First-principles data

Cu2O3Si (Cmc2_1, no. 36); r²SCAN; theoretical VBM–CBM gap 1.6 eV
MoNb2O8 (P1, no. 1); HSE06; volume 14 Å3/atom
AcMg3Sb3 (R-3, no. 148); G0W0@r2SCAN (with r2SCAN's spin-orbit coupling added); theoretical minimum direct band gap (G0W0+SOC) 2.08 eV; theoretical energy of the minimum direct gap above Eg in G₀W₀ with SO coupling 0.64 eV
As2BeGaLi (P-4m2, no. 115); r²SCAN; static permittivity εs in the screened Coulomb potential of a point charge 12.9
Ba2Cs2Te3 (I2_13, no. 199); r2SCAN+rVV10; B0 24 GPa
Na2Sb2HTe2O12F (Imm2); r²SCAN; formation energy per atom -1.5 eV atom⁻¹
(100)-oriented B2C2Mg surface (Pbcn, no. 60); r²SCAN (remark: on (100), C next to Mg, H to C); DFT-r2SCAN energy of side-by-side CH4 dissociation products -0.69 eV
InLaS4Sr (Pnma, no. 62); r2SCAN+rVV10; B0 65 GPa
(11-20)-oriented lithium niobate-type magnesium metagermanate surface, against: InP; band alignment (HSE06, as a correction to r2SCAN); ΔEc relative to InP (HSE06) -0.17 eV; HSE06 valence band offset (hole barrier) from InP 3.42 eV; lowest carrier injection barrier from InP calculated with the HSE06 hybrid functional -0.17 eV
(010)-oriented BNZr4 surface (Cmmm, no. 65); r²SCAN; electron work function 3.0 eV
IO6RbSr2 (R-3, no. 148); HSE06; theoretical VBM–CBM gap 4.6 eV
Sr5CdIr4O18 (C2); HSE06; theoretical VBM–CBM gap 2.2 eV
BiSbClF7 (P-1); derived from HSE06, and from the study of self-trapping (r2SCAN+rVV10, with the carrier's self-interaction removed), with any spin-orbit correction; theoretical band gap (including any spin-orbit correction) minus the self-trapped electron level depth 1.35 eV
cubic perovskite AgF3Ni; r2SCAN+U; formation energy per atom -1.8 eV atom⁻¹
(110)-oriented CuNi3Zn4 surface (P4/mmm, no. 123), treated as non-magnetic; r²SCAN; surface energy γ 1.8 J/m2
Pd3W (P6_3/mmc, no. 194), treated as non-magnetic; r²SCAN; B0 241 GPa
CsGe9Ni27Te18 (P-6m2, no. 187); r2SCAN+rVV10; equilibrium crystal shape (ECS) elongation 1; equilibrium morphology flatness 7.31; Wulff area fraction of the main facet family 75 %; Wulff-averaged surface energy 0.22 J/m2; E_f of a 5 nm nanoparticle -0.170 eV atom⁻¹; sphericity of the Wulff shape 0.53
Ni(NO3)2·2H2O (P2_1/c, no. 14); r2SCAN+U+rVV10; theoretical density 2.68 g/cm^3; E_hull (compound itself excluded from the hull) -7 meV/atom
CaHf2S6Sn (P2_1/m, no. 11); r2SCAN+rVV10; volume 22 Å3/atom
TlPaO3 (Fd-3m); r²SCAN; theoretical direct gap Eg^dir 1.42 eV
CoMn2SiV4 (R-3m, no. 166); r²SCAN; theoretical density 6.38 g/cm^3; E_hull (compound itself excluded from the hull) 162 meV/atom; atomisation energy per atom 4.52 eV atom⁻¹; electronic DOS g(EF) 0.62 per eV per atom
Ca2HfO4 (Pbam, no. 55); HSEsol; volume 13 Å3/atom
(101)-oriented silicon ditelluride surface (I-42d, no. 122); r2SCAN+rVV10; ionization energy 5.4 eV
HgRh2S4 (P2/m, no. 10); G0W0 with spin-orbit coupling; theoretical VBM–CBM gap 0.7 eV